Task: estimate the r²SCAN+rVV10 result for Be8Se9 in Cm.
Answer: V/N 17.9 Å³ per atom

Task: estimate the DFT-r2SCAN result for the (001) surface of BaSrZrTiN4 in P4mm (remark: may be polar).
Answer: surface formation energy 0.62 J/m2

Q: What does DFT-r2SCAN give for KScO2 in R-3m, no. 166?
A: The calculated density is 3.53 g cm⁻³, the E_hull (compound itself excluded from the hull) is -108 meV per atom and the cohesive energy per atom is 5.66 eV/atom.
In experiments on KScO2 (R-3m), the density is 3.46 g/cm³ (α-NaFeO2 type, powder).

Q: What does DFT-r2SCAN give for Al23VTe13S23 in P1?
A: The modulus of elasticity in shear is 21 GPa and the modulus of elasticity is 52 GPa.